DFT results

amorphous InGaZnO4 of low density (4.75 g/cm³), 24 Ga atoms, defect-free, quenched sample 8 by r2SCAN meta-GGA (remark: not checked against measurements; a learned potential made the glass) => mean initial-state Ga 1s binding-energy shift (of the 23 bonded to 4 O, relative to the mean of all) 0.00 eV